Calculated properties

[DFT-PBEsol] MgYSn2 (space group I4/mmm), (100) surface, 4.5 Å film: E_surf = 0.80 J/m2